DFT results

transition-state theory on rev-vdW-DF2//r2SCAN+rVV10 run on a-Si₃N₄ slab terminated by NH₂ (4.3 nm⁻²) and NH (4.3 nm⁻²), Mo(CO)6 adsorbed on a full inhibitor layer of benzenethiol (bound by PhSH + NH2* → C6H5S* + NH3; 3.4 per nm²), less one molecule per cell,, 10 Pa gas pressure, 1.16 nm² cell (remark: not checked against measurements; one patch of a glass that a learned potential made; the slab has a lower form; with estimated vibrations) finished: log10 θ_eq of the intact molecule at 250 °C, neglecting reactions = -9.5
transition-state theory on ωB97M-V//r2SCAN+rVV10 run on OH-terminated amorphous SiO₂ (4.1 OH nm⁻²), HfCl4 adsorbed on a full inhibitor layer of acetic acid (bound by AcOH + OH* → C2H3O2* + H2O; 3.4 per nm²), 10 Pa gas pressure, 1.45 nm² cell (remark: not checked against measurements; one patch of a glass that a learned potential made; the slab has a lower form; with estimated vibrations) finished: log10 θ_eq of the intact molecule at 250 °C, neglecting reactions = -0.2
transition-state theory on optB88-vdW//r2SCAN+rVV10 run on bare Ru(0001) slab, H2O adsorbed on a full inhibitor layer of HCOOH (bound by HCOOH → CHO2* + ½ H2; 7.6 per nm²), 10 Pa gas pressure, 1.57 nm² cell (remark: r2SCAN+rVV10 missed its lab check on layers' densities and losses) finished: log10 θ_eq of the intact molecule at 250 °C, neglecting reactions = -5.6
transition-state theory on r2SCAN+rVV10 run on bare W(110) slab, tetrakis(dimethylamido)hafnium adsorbed on a full inhibitor layer of 1-hexyne (bound by BuCCH → C6H9* + ½ H2; 5.4 per nm²), less one molecule per cell,, 10 Pa gas pressure, 1.48 nm² cell (remark: not checked against measurements; with estimated vibrations) finished: log10 θ_eq of the intact molecule at 250 °C, neglecting reactions = -10.4
transition-state theory on ωB97M-V//r2SCAN+rVV10 run on OH-terminated amorphous Al₂O₃ (7.2 OH nm⁻²), Mo(CO)6 adsorbed on a full inhibitor layer of iodoethane (bound by EtI + H* → C2H5* + HI; 4.5 per nm²), less one molecule per cell,, 10 Pa gas pressure, 1.11 nm² cell (remark: not checked against measurements; one patch of a glass that a learned potential made; the slab has a lower form; with estimated vibrations) finished: log10 θ_eq of the intact molecule at 250 °C, neglecting reactions = -7.1
transition-state theory on optB88-vdW//r2SCAN+rVV10 run on pristine (100) surface of TiN, bis(ethylcyclopentadienyl)ruthenium adsorbed on a full inhibitor layer of thiophene (bound by thiophene → C4H3S* + ½ H2; 3.9 per nm²), 10 Pa gas pressure, 1.78 nm² cell (remark: not checked against measurements; with estimated vibrations) finished: log10 θ_eq of the intact molecule at 250 °C, neglecting reactions = -4.5
transition-state theory on r2SCAN+rVV10 run on OH-terminated amorphous HfO₂ (6.7 OH nm⁻²), 3-hexyne adsorbed, 10 Pa gas pressure, 1.19 nm² cell (remark: not checked against measurements; one patch of a glass that a learned potential made) finished: log10 θ_eq of the intact molecule at 250 °C, neglecting reactions = -4.4
transition-state theory on rev-vdW-DF2//r2SCAN+rVV10 run on bare Cu(111) slab, phenylphosphonic acid adsorbed, 10 Pa gas pressure, 0.88 nm² cell (remark: this method missed its lab check on desorption) finished: log10 θ_eq of the intact molecule at 250 °C, neglecting reactions = -4.1